At the scalar-relativistic PBE0 level, a free pair of neutral boron and manganese atoms (lowest state identified, atoms colliding head-on, vs. initial relative kinetic energy) (remark: not checked against measurements) shows a distance of closest approach (at 1 eV) of 1.377 Å, a distance of closest approach (at 3 eV) of 1.264 Å, a distance of closest approach (at 10 eV) of 1.086 Å, a distance of closest approach (at 30 eV) of 0.898 Å, a distance of closest approach (at 100 eV) of 0.684 Å and a distance of closest approach (at 300 eV) of 0.4973 Å.
According to r²SCAN+rVV10, one K atom on free-standing graphene with a trivacancy (where it lands, in a periodic sheet of 69 atoms) has a work function (on the atom's side) of 3.19 eV.
According to PBEsol, Vac_{In}-mediated Be_{In} diffusion in bixbyite In2O3 (space group Ia-3) (path: the lowest for long-range travel, charge -4) (remark: the pair may not be bound; a rival form or path lies close; not checked against measurements) has a lowest principal value of the saddle's elastic dipole less the ground state's orientation average (positive if it expands the crystal) of -4.2 eV, a middle principal value of the saddle's elastic dipole less the ground state's orientation average (positive if it expands the crystal) of -1.7 eV and a highest principal value of the saddle's elastic dipole less the ground state's orientation average (positive if it expands the crystal) of 7.6 eV.
At the ωB97M-V//ωB97X-D3(BJ) level, dissociative electron attachment to gas-phase CF3OCH3 yielding rearranged CF3OCH2⁻ and H (parent molecule: methyl trifluoromethyl ether) (remark: not checked against measurements) shows a thermochemical threshold energy at 0 K of 2.06 eV.
According to r2SCAN, an O atom (bonded to 2 In and 1 Ga; 2.83 Å from the defect) at an O vacancy holding two H (charge +2; as one H on metal and a hydroxyl; the missing O was bonded to 1 In and 2 Ga; nearest metals In at 1.8 Å, Ga at 1.8 Å, Ga at 2.7 Å, Ga at 2.9 Å and Ga at 3.5 Å) in amorphous indium gallium oxide with an atomic In:Ga ratio of 3:1 (remark: such values missed their lab check; a learned potential made the glass) has a quadrupole coupling C_Q of ¹⁷O of 5.40 MHz and a field-gradient asymmetry η of 0.70.
At the BEEF-vdW on rev-vdW-DF2 geometries level, an ordered monolayer of the amine C12H27N (R-NH2 → RNH2*, R = dodecyl) on bare Co(0001) substrate (surface density 3.81 molecules per nm², 1 in each cell) (remark: not checked against measurements) shows a reaction energy per molecule (from the uncoated surface and the gas, negative if favourable) of -0.93 eV and a work function of the uncoated surface of 5.14 eV.
According to LAK on r²SCAN geometries, beta-Ga2O3 (C2/m) containing 3.2×10²¹ hafnium atoms per cubic centimeter in place of 8.33% of its gallium atoms (neutral dopants periodically arranged on sites with 6-fold oxygen coordination, undoped lattice constants from r2SCAN, SOC omitted) (remark: not checked against measurements) has a band velocity relative to the undoped band's (corrected for the array's band folding, at the Fermi surface) of 0.94, a spectral weight kept by the unfolded band (at the Fermi surface) of 91 %, a share of the band on Hf (at the Fermi surface) of 5.0 % and a share of the band on the replaced atom before doping (at the Fermi surface) of 4.0 %.
According to r2SCAN, an O atom (bonded to 2 Ga and 1 Zn; 3.30 Å from the defect) at an O vacancy (charge +2; the missing O was bonded to 1 Ga and 2 Zn; nearest metals Ga at 2.0 Å, Ga at 3.0 Å, Zn at 3.0 Å, Zn at 3.0 Å and Ga at 3.1 Å) in InGaZnO4 (amorphous, quench rate = 270 K/ps) (remark: such values missed their lab check; a learned potential made the glass; includes a lasting rearrangement of the glass) has a quadrupole coupling C_Q of ¹⁷O of 3.97 MHz and a field-gradient asymmetry η of 0.79.
At the ωB97M-V//r²SCAN+rVV10 with a CCSD(T) cluster correction level, the reaction Ge2H5* → GeH* + GeH4(g) (elimination from an adsorbed fragment; the group's GeH3 leaves with one of its own H atoms) at two bonded surface atoms (Si-Ge2H5 and Si-H) on Si(110) with H termination away from the reaction site (1.25 nm² simulation cell) (remark: not checked against measurements) shows a reaction energy (to the separated products) of 1.83 eV, a reaction energy (to the adsorbed products, before desorption) of 1.45 eV and a desorption energy of the gaseous product of 0.39 eV.
According to ωB97M-V/SMD//B3LYP-D4, the aqueous cleavage of the Zn-O bond of Zn(OH)(H2O)2-OIn(OH)2(H2O) (a cluster model of an oxide of In, Ga, Zn or Sn, such as IGZO or ITO) by H3PO4 (3 further explicit waters, etchant at 1 mol/L, a path on which the metal first binds the new group) (remark: this method missed its lab check; the metal has fewer neighbors than in many solids, so may react far more easily than its film; the metal may hold too few waters; ωB97M-V's barriers on metals are below measured ones; forms with a further bridge, which can be much lower, were left out) has a Gibbs energy barrier at 25 °C (largest rise from the reactants or any minimum reached first) of 33.3 kJ/mol and a log10 of the Eyring rate per bond in s⁻¹ (25 °C, 1 mol/L of etchant) of 7.0.
According to ωB97M-V//ωB97X-D3(BJ), the gas-phase dissociation SiF4(thf) → SiF3(thf) + F (thf: tetrahydrofuran) (remark: not checked against measurements) has a bond dissociation energy at 0 K of 6.90 eV.
According to transition-state theory on ωB97M-V//r²SCAN+rVV10, the reaction [C5H7O2]* + Hf(MeCp)2Me2 → Me* + [C5H7O2]Hf(MeCp)2Me (Hf(MeCp)2Me2 = dimethylbis(methylcyclopentadienyl)hafnium) at a full inhibitor layer of acetylacetone (enol) (bound by Hacac + NH2* → C5H7O2* + NH3; 3.4 per nm²), less one molecule per cell, on amorphous Si3N4 surface with 4.3 NH2 nm⁻² and 4.3 NH nm⁻² (10 Pa gas pressure, 1.16 nm² cell) (remark: not checked against measurements; from a constrained structure, not a true saddle; its edge-sharing tetrahedra may be unusually reactive; one patch of a glass that a learned potential made; the final products' energy is unknown; the slab has a lower form; with estimated vibrations) has a log10 of the net rate per site in s⁻¹, ignoring competing reactions (150 °C) of -42.3, a log10 of the net rate per site in s⁻¹, ignoring competing reactions (250 °C) of -34.8 and a log10 of the net rate per site in s⁻¹, ignoring competing reactions (350 °C) of -29.7.
According to rev-vdW-DF2, MoH((CH3)3CN)2Cl adsorbed on Mo(110) (remark: this method missed its lab check; a ligand is bound by another atom than usual) has a formation energy (against Mo(s), CH4(g), NH3(g), HCl(g) and H2(g)) of 0.71 eV.
At the HSE06 level, an interstitial N2 molecule in a-InZnO with In:Zn = 1:1 (at a site beside a void where it rests at charge 0 as an N2 molecule, with N bonded to In at 2.34 Å, and N bonded to In at 2.52 Å, Fermi level at the conduction band minimum, against N2 gas) (remark: a learned potential made the glass; not checked against measurements; without dispersion; one site in one model) shows a formation energy (charge 0) of 1.95 eV.
At the LDA level, Sc-doped wurtzite GaN with Sc on 50% of cation sites ((0001) film, equibiaxial strain 0%, one SQS realization (Ga24Sc24N48), single polarization domain) (remark: not checked against measurements) shows a piezoelectric constant e33 of 3.08 C/m², a piezoelectric constant e31 of -0.67 C/m², a piezoelectric constant e15 of -0.21 C/m² and a piezoelectric constant e31,f of a clamped film of -3.72 C/m².
According to ωB97X-D3(BJ), gaseous SiCl3(OAc)⁺ (doublet, cation of: (acetato)trichlorosilane) has a Hirshfeld charge on the Si atom of 0.47 e, a least positive Hirshfeld charge on one Cl atom of 0.02 e, a most positive Hirshfeld charge on one Cl atom of 0.10 e, a Hirshfeld charge on the acetato ligand of 0.40 e, a Hirshfeld spin population on the Si atom of 0.01 and a lowest Hirshfeld spin population on one Cl atom of 0.00.
According to HSE06, a Ge dangling bond (backed by two Si and one Ge) near the interface of SiO2 on relaxed Si0.5Ge0.5(001) (0.9 Å into the Si0.5Ge0.5 from interface 1, total charge 0, reaction: Ge• + H2 → Ge-H + H) (remark: one path at one site in one model; the released atom ends up bonded, not free; this method missed its lab check) has an energy of the initial state relative to the neutral dangling bond alone and H2 in the gas of 0.05 eV, an energy of the transition state relative to the neutral dangling bond alone and H2 in the gas of 1.45 eV, an energy of the final state relative to the neutral dangling bond alone and H2 in the gas of 0.22 eV and a reaction energy from separated reactants to separated products of 1.27 eV.
At the RPBE ΔSCF on r²SCAN+rVV10 geometries level, an N atom (bonded to 2 H and C, and to Al of the surface) of intact adsorbed aniline on adsorbate-free Al(111) (surface concentration Γ = 0.91 nm⁻²) (remark: not checked against measurements) shows a core-level N 1s binding-energy shift (relative to N bonded to 2 H and C in gaseous aniline, after adding the adsorbate-free surface's work function) of -0.47 eV.
According to transition-state theory on optB88-vdW//r²SCAN+rVV10, HfI4 adsorbed on a full inhibitor layer of butanethiol (bound by BuSH → C4H9S* + ½ H2; 5.7 per nm²), less one molecule per cell, on bare Ru(0001) (1.57 nm² cell) (remark: not checked against measurements; it binds more strongly between the inhibitors; rates may be too high at low temperature; with estimated vibrations) has a Arrhenius activation energy of molecular desorption (250 °C) of 0.85 eV, a log10 of the rate constant of molecular desorption in s⁻¹ (150 °C) of 7.6, a log10 of the rate constant of molecular desorption in s⁻¹ (250 °C) of 9.6 and a log10 of the rate constant of molecular desorption in s⁻¹ (350 °C) of 10.9.
According to harmonic transition-state theory on optB88-vdW//rev-vdW-DF2, chlorine loss from adsorbed SiH2Cl2 (SiH2Cl2* → SiH2Cl* + Cl*) on the Si/Ti-terminated C54-TiSi2(131) slab with bulk axes a < b < c (remark: the same calculation in rev-vdW-DF2 missed its lab check on barriers; it probably has a faster way to split) has a log10 of the forward rate constant in s⁻¹ (200 °C) of 9.3, a log10 of the forward rate constant in s⁻¹ (300 °C) of 9.9, a log10 of the forward rate constant in s⁻¹ (400 °C) of 10.3, a log10 of the backward rate constant in s⁻¹ (300 °C, per site at unit coverages) of -0.1 and a log10 of the reaction probability per collision from the gas (300 °C) of 0.0.
According to DD-PBE0, interstitial H in amorphous In-Ga-Zn oxide (In:Ga:Zn = 3:1:1) (remark: a learned potential made the glass; not checked against measurements; some of its traps are shallow in r2SCAN, and may ionise in a larger cell) has a standard deviation over samples of the transition level (+1/-1, between each charge's most stable site) of 0.14 eV.
At the transition-state theory on rev-vdW-DF2//r²SCAN+rVV10 level, the reaction Hf(NMe2)4 → Hf(NMe2)3* + NMe2* (Hf(NMe2)4 = tetrakis(dimethylamido)hafnium) at a full inhibitor layer of pyridine (bound by pyridine → C5H4N* + ½ H2; 4.7 per nm²) on clean copper (111) surface (10 Pa gas pressure, 1.48 nm² cell) (remark: not checked against measurements; from a constrained structure, not a true saddle; the inhibitors move aside, over an unknown barrier; with estimated vibrations) shows a log10 of the rate constant of the reaction from the adsorbed state in s⁻¹ (250 °C) of -32.4.
According to ωB97X-D3(BJ), the transition state of the gas-phase ligand exchange RhCl(CO)2 + SiH2Cl2 → RhH(CO)2 + SiHCl3 (singlet path, step 2 of 2) has a magnitude of the imaginary frequency of 50 cm-1, a Rh-Si distance (additional bond between the two reactants) of 2.49 Å, a Rh-Si Mayer bond order (additional bond between the two reactants) of 0.62 and a total Hirshfeld charge on the first reactant's atoms of 0.12 e.
At the HSE06 level, a Hg dopant on an Al site in α-Al2O3 (space group R-3c) (most stable geometry for each charge state) (remark: the supercell may bias an open shell's anisotropy; not checked against measurements) shows a transition level above the valence band top at a hydrostatic volume change of -1.5% (0/-1) of 1.901 eV, a transition level above the valence band top at a hydrostatic volume change of +1.5% (0/-1) of 1.829 eV, a transition level above the valence band top at -2% biaxial strain in the (001) plane (0/-1) of 1.978 eV, a transition level above the valence band top at +2% biaxial strain in the (001) plane (0/-1) of 1.561 eV, a transition level above the valence band top at -1% strain under uniaxial stress along [100] in the most favourable orientation (0/-1) of 1.910 eV and a transition level above the valence band top at +1% strain under uniaxial stress along [100] in the most favourable orientation (0/-1) of 1.840 eV.